At the r²SCAN with independent particles and G0W0's gap, where absorption reaches 1 per μm level, monoclinic tin tungstate (SnWO<sub>4</sub>) (P2<sub>1</sub>/c) (gap: G0W0, wavelength: 589, thickness: 500) shows an absorption onset (α = 1 μm⁻¹) of 3.71 eV.
At the an independent-particle absorption spectrum (r²SCAN, shifted to HSE06's gap) level, zircon-type ScPO4 (I41/amd) (remark: by direct transitions alone, 0.31 eV above the indirect gap) shows an absorption onset (α = 1 μm⁻¹) of 7.01 eV.
According to r²SCAN+rVV10 with independent particles and G0W0's gap, where absorption reaches 1 per μm, orthorhombic INaSnTe (Pmm2) (gap: G0W0, wavelength: 1064, thickness: 500) has an absorption onset (α = 1 μm⁻¹) of 0.71 eV.
According to r²SCAN with independent particles and HSE06's gap, where absorption reaches 1 per μm, monoclinic boron disulfide (BS<sub>2</sub>) (Cm) (remark: by direct transitions alone, 0.73 eV above the indirect gap) has an absorption onset (α = 1 μm⁻¹) of 4.02 eV.
According to r²SCAN+rVV10 with independent particles and r²SCAN+rVV10's gap, where absorption reaches 1 per μm, rhombohedral As<sub>2</sub>GeTe<sub>4</sub> (R-3m) (remark: by direct transitions alone, 0.23 eV above the indirect gap) has an absorption onset (α = 1 μm⁻¹) of 0.48 eV.
At the r²SCAN+rVV10 with independent particles and HSE06's gap, where absorption reaches 1 per μm level, orthorhombic GeNNaS (Pmn2<sub>1</sub>) (remark: by direct transitions alone, 0.21 eV above the indirect gap) shows an absorption onset (α = 1 μm⁻¹) of 1.82 eV.
According to r²SCAN+rVV10 with independent particles and HSE06's gap, where absorption reaches 1 per μm, cubic ordered AgI<sub>0.75</sub>Br<sub>0.25</sub> (Pm-3m) (gap: HSE06, wavelength: 589, thickness: 500) (remark: by direct transitions alone, 2.33 eV above the indirect gap) has an absorption onset (α = 1 μm⁻¹) of 3.75 eV.
According to r²SCAN+rVV10 with independent particles and HSE06's gap, where absorption reaches 1 per μm, orthorhombic uranyl bromide (UO<sub>2</sub>Br<sub>2</sub>) (Cmmm) (remark: by direct transitions alone, 0.23 eV above the indirect gap) has an absorption onset (α = 1 μm⁻¹) of 3.21 eV.
According to r²SCAN with independent particles and HSE06's gap, where absorption reaches 1 per μm, monoclinic niobium oxide dibromide (NbOBr<sub>2</sub>) (C2/m) (gap: HSE06, wavelength: 589, thickness: 500) (remark: by direct transitions alone, 0.45 eV above the indirect gap) has an absorption onset (α = 1 μm⁻¹) of 2.04 eV.
At the r²SCAN with independent particles and G0W0's gap, where absorption reaches 1 per μm level, triclinic F<sub>5</sub>H<sub>3</sub>Sr (P1) (gap: G0W0, wavelength: 150, thickness: 500) shows an absorption onset (α = 1 μm⁻¹) of 12.63 eV.
At the r²SCAN+rVV10 with independent particles and HSE06's gap, where absorption reaches 1 per μm level, tetragonal Br<sub>2</sub>IK (P4/mmm) (remark: by direct transitions alone, 1.32 eV above the indirect gap) shows an absorption onset (α = 1 μm⁻¹) of 3.00 eV.
According to r²SCAN+rVV10 with independent particles and HSE06's gap, where absorption reaches 1 per μm, tetragonal Cl<sub>4</sub>FSb (I-4) (remark: by direct transitions alone, 0.23 eV above the indirect gap) has an absorption onset (α = 1 μm⁻¹) of 3.03 eV.